amorphous Al2O3 surface bearing 7.2 OH groups per nm², reaction O-[C3H9Si]* + InMe3 → O-InMe2* + [C3H9Si]Me (InMe3 = trimethylindium) at a full inhibitor layer of (dimethylamino)trimethylsilane (bound by SiMe3(NMe2) + H* → SiC3H9* + C2H7N; 2.7 per nm²), less one molecule per cell,, surface cell area 1.11 nm²
functional: r2SCAN+rVV10
remark: one patch of a glass that a learned potential made; the slab has a lower form
reacting Si–C bond distance at the saddle point: 2.99 Å
reacting In–O bond distance at the saddle point: 2.61 Å
reacting Si–O bond distance at the saddle point: 1.75 Å
reacting In–C bond distance at the saddle point: 5.11 Å

amorphous SiO2 surface bearing 4.1 OH groups per nm², reaction O-[C3H9Si]* + GaMe3 → O-GaMe2* + [C3H9Si]Me (GaMe3 = trimethylgallium) at a full inhibitor layer of (dimethylamino)trimethylsilane (bound by SiMe3(NMe2) + H* → SiC3H9* + C2H7N; 2.8 per nm²), less one molecule per cell,, surface cell area 1.45 nm²
functional: r2SCAN+rVV10
remark: one patch of a glass that a learned potential made; the slab has a lower form
reacting Si–C bond distance at the saddle point: 2.52 Å
reacting Ga–O bond distance at the saddle point: 2.03 Å
reacting Si–O bond distance at the saddle point: 2.14 Å
reacting Ga–C bond distance at the saddle point: 2.07 Å